Computed values

amorphous SiO$_2$ with 4.1 OH/nm², full inhibitor layer of isopropanol (bound by iPrOH → C3H7O* + H*, opening a bond of the surface), A = 1.45 nm², θ = 1.4 molecules nm⁻²
functional: r²SCAN+rVV10
remark: one more molecule would fit; one patch of a glass that a learned potential made; sensitive to the site; the layer with a gap isn't in its best packing; the slab has a lower form; this layer may not form
largest gap diameter with the least tightly bound molecule missing: 10.6 Å